{"formula": "GaZn₃Ba(100)", "sg": "I4mm, no. 107", "case": "4.5 Å slab", "xc": "PBEsol", "vacuum work function [eV]": 3.15}
{"formula": "AgAuMn(110)", "sg": "I4mm, no. 107", "case": "7.1 Å slab", "xc": "r2SCAN", "vacuum work function [eV]": 4.42}
{"formula": "NiPdLaSb₂(100)", "sg": "P4/nmm, no. 129", "case": "4.6 Å slab", "xc": "r2SCAN", "remark": "doubtful", "vacuum work function [eV]": 4.17}
{"formula": "Zn₂Au₂Ti(110)", "sg": "Cmcm, no. 63", "case": "8.2 Å slab", "xc": "LDA", "vacuum work function [eV]": 4.61}
{"formula": "CaNiSi2", "sg": "P63/mmc", "case": "(11-20) surface, 9.6 Å film", "xc": "rMS-RPBEl", "vacuum work function [eV]": 3.76}
{"formula": "Zn₄AgLa₅", "case": "(110)-oriented slab, thickness: approx. 8 Å", "xc": "SOGGA", "vacuum work function [eV]": 3.12}
{"formula": "Cu₉ScCa₂(100)", "sg": "C2/m, no. 12", "case": "4.1 Å slab", "xc": "PBEsol", "vacuum work function [eV]": 3.39}
{"formula": "FeMn₂(100)", "sg": "C2/m, no. 12", "case": "17.3 Å slab", "xc": "HSE06", "vacuum work function [eV]": 4.44}